* diffusion of the interstitial O along the coincidence interface of tetragonal MoSi2(110) with Ru(0001), 7:19 lattice match, 4.2° rotation, strains of 1.6% and 1.3% in Ru: r2SCAN (remark: this method missed its lab check; an idealized interface) segregation energy from the same defect in bulk MoSi2 (negative if bound) -1.77 eV
* amorphous phase of InGaZnO4 (3 K/ps quench), O atom (neighbours Ga at 1.81 Å (which has 4 O), Ga at 1.82 Å (4 O), Zn at 2.01 Å (5 O)), melt-quench model no. 6, without defects, 1 eV smearing, energy calibration from the experimental ZnO peak position: r2SCAN with half a core hole (remark: such values missed their lab check; a learned potential made the glass) onset of the O K-edge absorption (where the cross-section reaches 0.25 Mb) 532.70 eV, centroid of the O K-edge absorption (over 528 to 548 eV) 539.47 eV, peak energy of the O K-edge absorption (1st of 2 peaks) 536.9 eV, peak energy of the O K-edge absorption (2nd of 2 peaks) 543.3 eV
* wurtzite aluminum nitride, B-Mg pair (B(Al)–Mg(Al)), charge +1, Cs symmetry, local vibrational mode: the highest of 2, mainly a stretch of N-B: RPBE at r2SCAN's lattice harmonic wavenumber 1050 cm-1
* amorphous SiO2 after drying, with 1.4 free OH/nm² and exposed, strained Si centers, C atom (in C6H16NSi; bonded to H, N and 2 C; one of 2 alike) of reacted SiH3(NiPr2) (split into C6H16NSi (on O) and H (on Si)), at a coverage of 0.69/nm²: r2SCAN ΔSCF on r2SCAN+rVV10 geometries (remark: not checked against measurements; one small patch, and a learned potential made the glass; the surface is metastable, as it has a lower form; other products may be lower) core-level C 1s binding-energy shift (relative to C bonded to H, N and 2 C in gaseous SiH3(NiPr2)) -0.16 eV
* OH/H-terminated Si(100)-(2×1) (one of each per dimer, all OH on the same side of the dimer row), O atom (in C3HCoNO4; bonded to N, and to Si of the surface) of reacted Co(CO)3(NO) (turned into C3HCoNO4 (with H from the slab, on Si)), at a coverage of 0.85/nm²: PBEsol ΔSCF on r2SCAN+rVV10 geometries (remark: its lab check passed, but had no case like this; the surface is metastable, as it has a lower form; other products may be lower; less sure, as electrons probably drifted into a level that the hole pulls down) core-level O 1s binding energy (from the vacuum level of the adsorbate-free surface, calibrated to one measured line) 536.55 eV
* thermal ALD of MoSi2 on Si-terminated hexagonal MoSi2(10-11) from MoOCl4, then SiCl4, then H2, doses: 10 Pa for 2 s then 100 Pa for 10 s then 100 Pa for 10 s, with 5 s purges: a mean-field microkinetic model on RPBE//rev-vdW-DF2 (worse than guessing on published processes) (remark: this model missed its lab check; some by-products' volatility is assumed; saturation is unsure, as dense layers rebuild the surface; etching; that may be false, as this functional puts deposition too far uphill; the amount may depend on the film's assumed reach) net Mo growth per cycle (200 °C) -5.0 atoms/nm², net Si growth per cycle (200 °C) -10 atoms/nm², net Mo growth per cycle (300 °C) -5.0 atoms/nm², net Si growth per cycle (300 °C) -10 atoms/nm², net Mo growth per cycle (400 °C) -5.0 atoms/nm², net Si growth per cycle (400 °C) -10 atoms/nm²
* bare TiN(100), surface N atom (bonded to 5 Ti, and to B of the adsorbate; 0.1 Å below the adsorbate-free surface's top heavy atom) beside the adsorbed product of the step BH3 → BH2* + H*, coverage 0.86 per nm²: r2SCAN+rVV10 (remark: the product may have lower forms) shortest bond length N-Ti 2.04 Å, longest bond length N-Ti 2.21 Å, bond length N-B (to the adsorbate) 1.45 Å
* Si3N4(0001) (beta phase) with surface concentrations of 6.0 × 10¹⁴ F/cm² and 6.0 × 10¹⁴ NH/cm², ligand transfer F* + GeCl4 → Cl* + GeFCl3, which hands Cl to a top Si atom (originally bonded to 3 N and 1 F), surface area of 1.50 nm² per cell: r2SCAN+rVV10 Cl-Si distance at the transition state (a bond that the reaction forms) 2.36 Å, Ge-F distance at the transition state (a bond that the reaction forms) 1.91 Å, Ge-Cl distance at the transition state (a bond that the reaction breaks) 2.30 Å, F-Si distance at the transition state (a bond that the reaction breaks) 2.40 Å, lower bound on the transition state's imaginary frequency 133 cm-1
* niobium (Nb) (space group Im-3m, cubic), tensile loading in the [111] direction, uniaxial stress state: PBEsol true tensile stress (at 27.5% tensile strain) 26.3 GPa
* titanium disilicide (TiSi2) (space group Cmcm, orthorhombic), freestanding [100]-oriented nanowire, 1.47 nm in diameter,, modeled as a periodic Ti14Si28 cell of 42 atoms: RPBE on rescaled r2SCAN geometries (remark: functionals differ widely on its moments; its moments gain little, and may vanish with more k-points) largest atomic magnetic moment 0.12 μB, lowest atomic magnetic moment (negative if opposed to the largest) -0.01 μB, net sum of the atomic magnetic moments (per 42-atom cell) 0.24 μB
* indium arsenide (InAs) (space group F-43m, cubic), cleavage along the (111) plane, stepped cut, 8.64 Å × 8.64 Å cell with a cell angle of 60°: PBEsol on rescaled r2SCAN geometries (remark: not checked against measurements; may depend on the slab's thickness) relaxed work of separation (both faces together, for the lowest structure found in r2SCAN) 1.286 J/m²
* Ti2AlC (space group P6_3/mmc, hexagonal), Nb replacing Al: optB86b-vdW on r2SCAN geometries (remark: not checked against measurements) solution energy (against bulk Nb and bulk Al) 1.74 eV
* zirconium nitride (ZrN) (space group Fm-3m, cubic), Cd solute, rich limits from the elemental reference phases or the onset of spontaneous vacancy formation, neglecting secondary compound phases: PBEsol on r2SCAN geometries (remark: not checked against measurements) equilibrium activation energy of diffusion as an interstitial, from its most stable site (Zr-rich) 9.11 eV, equilibrium activation energy of diffusion as an interstitial, from its most stable site (N-rich) 12.09 eV
* Ge–Si scission in SiGe by F⁻(aq) with NH4⁺(aq) (cluster model: GeH(OH)2-SiH3), with 3 extra water molecules treated explicitly, 1 mol L⁻¹ preassembled etchant, via an associative pathway: LC-ωPBE-D3(BJ)/SMD//B3LYP-D4 (remark: this method missed its lab check; ωB97M-V's barriers for Ge and SiGe are far above those from measured etch rates) Gibbs energy barrier at 25 °C (largest rise from the reactants or any minimum reached first) 155.0 kJ/mol, log10 of the Eyring rate per bond in s⁻¹ (25 °C, 1 mol/L of preassociated etchant) -14.4
* zinc-blende boron phosphide (space group F-43m, cubic), Cr replacing B, net charge -1 e: r2SCAN + T-matrix (remark: not checked against measurements) lowest resonant phonon-scattering frequency (sharp or broad, from the scattering phase shifts) 5.5 THz
* the sublimation 1/2 Al2(hmds)2(Me)2(NH2)2(s) → AlC7H23N2Si2(g), molecular crystal, space group P21/c, 2 formula units per primitive cell, hypothetical packing copied from the Ga analogue: r2SCAN-D4//rev-vdW-DF2 (remark: the same calculation in rev-vdW-DF2 missed its lab check on differences between like compounds) static sublimation energy (no vibrations) 188.7 kJ/mol, sublimation enthalpy at 298 K 181.1 kJ/mol